Simulation summary

Crystal; Space group; Functional; ΔEf [eV per atom]
BiInS3; Pnma; PET-MAD-S 1.6 (machine-learned potential); -0.64